[LDA] ZnSnAs2(11-20) surface (P3m1), thickness t = 6.3 Å: surface energy per unit area = 0.7 J/m^2
[MACE-MPA-0 (machine-learned potential)] B2 ScRu(110) surface (Pm-3m), thickness t = 13.6 Å: surface energy per unit area = 1.8 J/m^2
[GGA-PBE] VMn2Si(110) surface (Fm-3m), thickness t = 5.9 Å (remark: doubtful: it includes the strain energy of another functional's geometry): surface energy per unit area = 2.7 J/m^2
[LDA] Ti2CN (P4/mmm), (110) surface, 8.5 Å film (remark: doubtful: it includes the strain energy of another functional's geometry): surface energy per unit area = 1.8 J/m^2
[r2SCAN+rVV10] SiC(10-10) surface (P63/mmc), thickness t = 5.0 Å (remark: doubtful: it includes the strain energy of another functional's geometry): surface energy per unit area = 3.2 J/m^2 [observed: SiC (hexagonal, P63mc): mean surface energy = 3 J/m²]
[MACE-MPA-0+D3(BJ) (machine-learned potential)] LiGaS2(100) surface (Pmn21), thickness t = 13.3 Å: surface energy per unit area = 0.5 J/m^2
[GGA-PBEsol] InAl4P3As2(100) surface (Imm2), thickness t = 8.0 Å: surface energy per unit area = 0.8 J/m^2
[r²SCAN] ScTaO4(100) surface (I-4m2), thickness t = 5.9 Å: surface energy per unit area = 1.1 J/m^2
[GGA-PBEsol] TaNbC2 (P4/mmm), (110) surface, 4.4 Å film: surface energy per unit area = 1.9 J/m^2
[GGA-PBE] BaPbSSe (R3m), (11-20) surface, 4.5 Å film: surface energy per unit area = 0.3 J/m^2
[SevenNet-l3i5 (machine-learned potential)] orthorhombic NiGe(010) surface, thickness t = 6.9 Å: surface energy per unit area = 1.2 J/m^2
[MEAM (force field)] MnFe2Co(110) surface (P4mm), thickness t = 3.9 Å: surface energy per unit area = 1.9 J/m^2
[LDA] GdN (Fm-3m), (001) surface, 7.3 Å film: surface energy per unit area = 1.1 J/m^2
[GGA-PBE] YSc4N5(100) surface (C2/m), thickness t = 14.1 Å: surface energy per unit area = 2.8 J/m^2
[LDA] AgCuAl2(110) surface (P4mm), thickness t = 8.0 Å: surface energy per unit area = 1.3 J/m^2
[PBE+D3(BJ)] Mg3ZnSe4 (R-3m), (11-20) surface, 5.7 Å film (remark: doubtful: it includes the strain energy of another functional's geometry): surface energy per unit area = 1.2 J/m^2
[LDA] wurtzite InSb (P63mc), (11-20) surface, 7.0 Å film (remark: doubtful: it includes the strain energy of another functional's geometry): surface energy per unit area = 0.5 J/m^2
[rigid-ion Morse (force field)] ZrO2(100) surface (P42/nmc), thickness t = 5.4 Å (remark: doubtful): surface energy per unit area = 2.5 J/m^2 [observed: ZrO2 (tetragonal, P42/nmc): mean surface energy = 0.9 J/m² (powder, nanostructure, surface enthalpy, nanocrystalline, area from XRD crystallite size, oxide melt solution calorimetry)]
[LDA] NbMoCr2N2(110) surface (P4mm), thickness t = 6.4 Å (remark: doubtful: it includes the strain energy of another functional's geometry): surface energy per unit area = 2.6 J/m^2
[GGA-PBEsol] Co2ZnSn(110) surface (P4/mmm), thickness t = 8.6 Å: surface energy per unit area = 1.3 J/m^2
[ADP (force field)] hcp Ni (P63/mmc), (0001) surface, 12.1 Å film: surface energy per unit area = 1.9 J/m^2 [observed: Ni (Fm-3m): mean surface energy = 2.28 J/m²]
[RPBE] WC-type NbN(11-20) surface (P-6m2), thickness t = 8.9 Å (remark: doubtful: it includes the strain energy of another functional's geometry): surface energy per unit area = 2.6 J/m^2
[PET-MAD-S 1.6 (machine-learned potential)] ordered Ga0.5Al0.5N(11-20) surface (R3m), thickness t = 9.4 Å: surface energy per unit area = 2.2 J/m^2
[GGA-PBE] RbC8(10-10) surface (P6/mmm), thickness t = 17.2 Å: surface energy per unit area = 2.3 J/m^2
[MACE-MPA-0 (machine-learned potential)] Pb3SeTe2(110) surface (I4/mmm), thickness t = 6.3 Å: surface energy per unit area = 0.1 J/m^2
[r²SCAN] MgHgSe2 (R3m), (11-20) surface, 6.4 Å film: surface energy per unit area = 0.4 J/m^2
[WC] Cd2AsCl(11-20) surface (P3m1), thickness t = 6.6 Å (remark: doubtful: it includes the strain energy of another functional's geometry): surface energy per unit area = 0.2 J/m^2
[GGA-PBEsol] BaMn2Sb2(101) surface (I4/mmm), thickness t = 8.4 Å (remark: not the ground state): surface energy per unit area = 0.6 J/m^2
[MACE-MPA-0 (machine-learned potential)] Y3Au2(100) surface (P4/mbm), thickness t = 8.0 Å: surface energy per unit area = 0.9 J/m^2
[GGA-PBEsol] orthorhombic YCrO3(100) surface, thickness t = 5.5 Å (remark: not the ground state): surface energy per unit area = 1.6 J/m^2
[SevenNet-0 (machine-learned potential)] sudburyite (PdSb) (P63/mmc), (11-20) surface plane, thickness t = 8.2 Å: surface energy per unit area = 0.6 J/m^2
[PET-OMat-S (machine-learned potential)] C14 ZrMn2 (P63/mmc), (10-10) surface, 8.4 Å film: surface energy per unit area = 2.1 J/m^2